Simulation summary

## KN3O4 in P21/c
r2SCAN meta-GGA results
atomic volume: 13.4 Å^3/atom